Within DFT-r2SCAN, IrNi3Ge4 in Pm is found to have a cell volume per atom of 13.9 Å³ per atom.
Within DFT-r2SCAN, Bi2La3S in P-3m1 is found to have a volumetric mass density of 7.30 g/cm3, an energy relative to the most stable decomposition products of 57 meV/atom, a cohesive energy of 4.85 eV per atom and a N(EF) of 0.38 per eV per atom.
The point defect N_i in uzonite (As4S5) was studied in the study of a defect (r2SCAN+rVV10, against HSE06's band edges), where its formation energy of the defect with the Fermi level at mid-gap, under growth conditions that favour it equals 3.07 eV and its energy to form the interstitial from its elemental reservoir at a mid-gap Fermi level equals 2.04 eV.
mu-Fe7Ta6 (double counting: fixed, kelvin: 600) was studied in r2SCAN+DMFT at 600 K with a fixed double counting, paramagnetic, where its DMFT bandgap Eg in the PM phase equals 0.0 eV and its maximum single-axis long-lived local moment of the paramagnetic phase from DMFT equals 0.72 μB.
Within DFT-r2SCAN, a (001)-oriented surface of BeKAsO4 in I-4 (remark: perhaps lowered by a distortion) is found to have a surface energy σ of 0.74 J/m2.
TaHf4N4 in I4/m was studied in DFT (LDA), where its cell volume per atom equals 12.0 Å³ per atom.
NbTe3 in P21/m was studied in rev-vdW-DF2, where its volumetric mass density equals 7.28 g/cm3, its energy relative to the most stable decomposition products equals 61 meV/atom and its N(EF) equals 0.42 per eV per atom.
Within DFT-HSE06, NaLaTiO4 in P4/nmm is found to have a calculated lowest direct bandgap of 4.37 eV and a calculated E_gap with SO coupling of 4.25 eV.
Within DFT-r2SCAN, the (112) surface of CaFe2SiC in Cmcm is found to have an energy of hydrogen adsorption with the regularized-restored SCAN (r²SCAN) functional of -0.942 eV, an energy of adsorption of CO (r²SCAN meta-GGA) of -2.18 eV and a r2SCAN adsorption energy of H relative to that of CO of 1.24 eV.
Within HSE06+D3, ZnCdHg2S4 in I-4 is found to have a cell volume per atom of 23.2 Å³ per atom.
Within r2SCAN+rVV10, MnOCl in P21/m is found to have a calculated Eg of 0.74 eV.
The (100) surface of NiRhSb6 in C2/m (no spin) was studied in r2SCAN+rVV10, where its surface energy σ equals 0.84 J/m2.
A (10-11)-oriented surface of Sc4BiTe3 in P-6m2 was studied in r2SCAN+rVV10, where its surface energy σ equals 0.97 J/m2.
A (100)-oriented surface of BiAl27Cu9As17Se18 in Pmm2 was studied in DFT-r2SCAN, where its surface energy σ equals 0.71 J/m2.
A (11-1)-oriented surface of CrBaTeO6 in C2 was studied in DFT-r2SCAN (remark: may be polar), where its surface energy σ equals 0.64 J/m2.
Within DFT-r2SCAN, the neutral point defect V_Bi in BiAgCl4 in C2/c is found to have a ΔM_tot per vacancy of 1 μB.
L12 CuPt3 in Pm-3m was studied in r2SCAN+rVV10, where its compression modulus equals 258 GPa.
Within DFT-r2SCAN, a (010)-oriented surface of W4B3 in Pc is found to have an electron work function of 4.50 eV.
Within DFT-r2SCAN, a (121)-oriented surface of Al5Ni2Ca in Immm (no spin) is found to have an electron work function of 4.11 eV.
Within r2SCAN+rVV10, PtCaSb in F-43m is found to have an enthalpy of formation of -0.94 eV per atom.
Rh3B in Cmcm was studied in DFT-r2SCAN, where its cell volume per atom equals 12.0 Å³ per atom.
A (110)-oriented surface of Ag2PtY3 in P4/mmm was studied in DFT-r2SCAN, where its electron work function equals 3.30 eV.
Within DFT-r2SCAN, HfTa3C4 in Pm-3m is found to have a volumetric mass density of 14.01 g/cm3, an energy relative to the most stable decomposition products of 12 meV/atom, a cohesive energy of 8.37 eV per atom and a N(EF) of 0.27 per eV per atom.
A (10-11)-oriented surface of Ni6HfSi4 in R-3m (no spin) was studied in DFT-PBEsol, where its electron work function equals 4.96 eV.